{"compound": "GaAl3N4", "space_group": "Pm, No. 6", "method": "r2SCAN+rVV10", "calculated density [g/cm3]": 4.05, "energy relative to competing phases [meV/atom]": 5, "atomisation energy per atom [eV per atom]": 5.61}
{"compound": "Zr3AsTe3", "space_group": "P6_3/m, No. 176", "method": "r2SCAN", "calculated density [g/cm3]": 5.94, "energy relative to competing phases [meV/atom]": 5, "atomisation energy per atom [eV per atom]": 4.97, "D(E_F) [per eV per atom]": 0.54}
{"compound": "Ra3GeO5", "space_group": "I4/mcm, No. 140", "method": "r2SCAN", "calculated density [g/cm3]": 8.17, "energy relative to competing phases [meV/atom]": -10, "atomisation energy per atom [eV per atom]": 5.11}
{"compound": "NaLa(CO3)2", "space_group": "Pmc2_1, No. 26", "method": "r2SCAN+rVV10", "calculated density [g/cm3]": 3.98, "energy relative to competing phases [meV/atom]": -51, "atomisation energy per atom [eV per atom]": 6.13}
{"compound": "LiAl5O8", "space_group": "F-43m, No. 216", "method": "r2SCAN+rVV10", "calculated density [g/cm3]": 3.62, "energy relative to competing phases [meV/atom]": 41, "atomisation energy per atom [eV per atom]": 6.33, "measured": "LiAl5O8 (ζ (cubic), Fd-3m): density 3.61 g/cm³"}
{"compound": "Gd8InAl7O24", "space_group": "P-1, No. 2", "method": "r2SCAN", "calculated density [g/cm3]": 7.50, "energy relative to competing phases [meV/atom]": 29, "atomisation energy per atom [eV per atom]": 6.65}
{"compound": "Rb2InGe4As7", "space_group": "Cm, No. 8", "method": "r2SCAN", "calculated density [g/cm3]": 4.58, "atomisation energy per atom [eV per atom]": 3.13}
{"compound": "LiSr2Rh", "space_group": "R3m, No. 160", "method": "r2SCAN+rVV10", "calculated density [g/cm3]": 3.81, "energy relative to competing phases [meV/atom]": 30, "atomisation energy per atom [eV per atom]": 2.94, "D(E_F) [per eV per atom]": 0.28}